Computed values

rev-vdW-DF2 on r²SCAN+rVV10 geometries gives one triplet O2 molecule in hydrogenated amorphous silicon nitride (SiN:H) with 20% H (modelled as Si44N62H26) (at one cell's lowest site, centred 2.03 Å from the nearest atom of the undisturbed glass, closest contact O to H 1.89 Å) (remark: not checked against measurements; the glass is a bond-switching model; the search can miss sites where the gas takes an electron or reacts) an incorporation energy E_inc (free-gas reference, negative means bound) of 0.18 eV.

PBEsol on r²SCAN geometries predicts that nitrogen-site cobalt (Co_{N}) in HfN (hafnium mononitride) [Fm-3m] (remark: not checked against measurements) has a heat of solution of cobalt (references: bulk Co, N2) of 5.31 eV.

DD-PBE0 on r²SCAN geometries gives an Al atom dissolved interstitially in amorphous La2Si2O7 (q = +1, midgap Fermi level, mean over the most stable site in each supercell) (remark: not checked against measurements; a learned potential made the glass) a solution energy relative to an isolated Al atom of -4.29 eV.

optB86b-vdW on r²SCAN geometries predicts that carbon-site ruthenium (Ru_{C}) in MoC (molybdenum monocarbide) [P-6m2] (remark: not checked against measurements; may not be converged with the cell's size) has an E_sol(Ru), μ_Ru = E_bulk(Ru), μ_C = E(diamond) of 6.91 eV.

r2SCAN predicts that silicon-site molybdenum (Mo_{Si}) in Ti5Si3 (pentatitanium trisilicide) [P63/mcm] (remark: not checked against measurements) has a Mo impurity formation energy, referenced to bulk Mo and bulk Si of 3.20 eV.

r²SCAN+rVV10 on rescaled r²SCAN geometries gives one nitrogen atom captured by a single vacancy in Ti (titanium) [P63/mmc] (N adjacent to 6 Ti, relative to the vacancy-free host and N2 gas) (remark: not checked against measurements; a site further from the vacancy may bind it more) a solution energy without ZPE correction of -1.82 eV and a solution energy E_sol with r²SCAN ZPE of -1.80 eV.

DD-PBE0 on r²SCAN geometries predicts that an Mo atom dissolved interstitially in amorphous Ga2O3 (q = +3, midgap Fermi level, mean over the most stable site in each supercell) (remark: not checked against measurements; a learned potential made the glass; an electronic state is unsure) has a solution energy relative to an isolated Mo atom of -8.36 eV.

r²SCAN+rVV10 predicts that one H2 molecule in vitreous SiO2 (most favorable site in one cell, center to nearest glass atom 3.22 Å before insertion, shortest contact after insertion 2.97 Å for H–O) (remark: not checked against measurements; a learned potential made the glass) has an incorporation energy E_inc (free-gas reference, negative means bound) of -0.11 eV and a ZPE term in the dissolution energy of 0.04 eV.

PBEsol on r²SCAN geometries gives titanium-site gold (Au_{Ti}) in TiSi2 (titanium disilicide) [Fddd] (remark: not checked against measurements) an Au impurity formation energy, referenced to bulk Au and bulk Ti of 2.94 eV.

optB86b-vdW on r²SCAN geometries predicts that aluminum-site tungsten (W_{Al}) in AlN2Ti [I41/amd] (alloy with ordered site occupancies) (remark: not checked against measurements) has a W impurity formation energy, referenced to bulk W and bulk Al of 1.44 eV.

r2SCAN gives titanium-site lithium (Li_{Ti}) in TiN (titanium mononitride) [Fm-3m] (Δμ_i ≤ 0 and vacancy E_f ≥ 0 as the only bounds on the rich limits, no limits from other compounds) (remark: not checked against measurements) a heat of solution of bulk lithium at the Ti-rich limit of 0.33 eV and a heat of solution of bulk lithium at the N-rich limit of -1.89 eV.

optB86b-vdW on r²SCAN geometries gives carbon-site silicon (Si_{C}) in WC (tungsten carbide) [P-6m2] (remark: not checked against measurements) an E_sol(Si), μ_Si = E_bulk(Si), μ_C = E(diamond) of 3.51 eV.

r²SCAN+rVV10 on rescaled r²SCAN geometries gives N bound to the Si vacancy in Pd2Si (palladium silicide) [P-62m] (the lowest of the inequivalent Si sites, N next to 1 Si and 3 Pd, host Si displaced off the lattice sites, including the vacancy's formation, N taken from NH3 with release of H2, removed Si referred to the pure element) (remark: not checked against measurements; the whole cell distorts, so it may depend much on the cell's size) a solution energy without ZPE correction of 4.73 eV and a solution energy E_sol with r²SCAN ZPE of 4.29 eV.

r²SCAN+rVV10 predicts that one Kr atom in vitreous HfO2 (most favorable site in one cell, center to nearest glass atom 1.94 Å before insertion, shortest contact after insertion 2.70 Å for Kr–O) (remark: not checked against measurements; a learned potential made the glass; bonds of the glass change) has an incorporation energy E_inc (free-gas reference, negative means bound) of 2.22 eV and a ZPE term in the dissolution energy of 0.03 eV.

optB86b-vdW on r²SCAN geometries gives nitrogen-site cobalt (Co_{N}) in Nb2N (diniobium nitride) [P-31m] (lowest of the nonequivalent sites, elemental-reference or zero-vacancy-energy bounds for the rich limits, equilibrium with other compounds disregarded) (remark: not checked against measurements) a heat of solution of bulk cobalt at the Nb-rich limit of 2.42 eV and a heat of solution of bulk cobalt at the N-rich limit of 5.57 eV.

optB86b-vdW on r²SCAN geometries predicts that Al on C's site in W2C [P-31m] (the lowest of the inequivalent sites) (remark: not checked against measurements) has an E_sol(Al), μ_Al = E_bulk(Al), μ_C = E(diamond) of 4.48 eV.

optB86b-vdW on r²SCAN geometries predicts that the ruthenium interstitial (Ru_{i}) in TaSi2 (tantalum disilicide) [P6222] (remark: not checked against measurements) has an impurity formation energy of Ru with μ_Ru = E_bulk(Ru) of 2.65 eV.

rev-vdW-DF2 on r²SCAN+rVV10 geometries gives one Ne atom in vitreous Si4O5N2 (most favorable site in one cell, center to nearest glass atom 2.85 Å before insertion, shortest contact after insertion 2.87 Å for Ne–O) (remark: not checked against measurements; a learned potential made the glass) an incorporation energy E_inc (free-gas reference, negative means bound) of -0.09 eV.

r²SCAN+rVV10 predicts that one He atom in amorphous SiBCN containing 8 atomic percent hydrogen (modeled as Si28B24N54C8H10) (most favorable site in one cell, center to nearest glass atom 2.6 Å before insertion, shortest contact after insertion 2.60 Å for He–H) (remark: not checked against measurements; the glass is a bond-switching model) has an incorporation energy E_inc (free-gas reference, negative means bound) of -0.05 eV and a ZPE term in the dissolution energy of 0.02 eV.

RPBE on rescaled r²SCAN geometries predicts that Cl trapped at a vacancy in Cu [Fm-3m] (Cl next to 12 Cu, including the vacancy's formation, Cl taken from Cl2 gas) (remark: not checked against measurements) has a solution energy without ZPE correction of 1.78 eV and a solution energy E_sol with r²SCAN ZPE of 1.78 eV.

PBEsol on r²SCAN geometries gives an Rh atom dissolved interstitially in amorphous Ti42Si8N50 (relaxation started from the biggest holes in the network, averaged over sites) (remark: not checked against measurements; a learned potential made the glass) a solution energy with bulk rhodium as the reference state of 0.17 eV.

r2SCAN gives B bound to the Ta vacancy in TaC (tantalum monocarbide) [Fm-3m] (B coordination: 3 C, incl. E_f(V_Ta) vs. elemental Ta, B source: B2H6, H2 released) (remark: not checked against measurements) a solution energy without ZPE correction of 4.27 eV and a ZPE-corrected solution energy of 3.95 eV.

RPBE on r²SCAN geometries gives niobium-site cobalt (Co_{Nb}) in NbN (niobium mononitride) [P-6m2] (Δμ_i ≤ 0 and vacancy E_f ≥ 0 as the only bounds on the rich limits, no limits from other compounds) (remark: not checked against measurements) a heat of solution of bulk cobalt at the Nb-rich limit of 3.24 eV and a heat of solution of bulk cobalt at the N-rich limit of 1.33 eV.

PBEsol on r²SCAN geometries gives an K atom dissolved interstitially in amorphous GeO2 (q = +1, midgap Fermi level, mean over the most stable site in each supercell) (remark: not checked against measurements; a learned potential made the glass) a solution energy with bulk potassium as the reference state of -3.71 eV and a solution energy relative to an isolated K atom of -4.64 eV.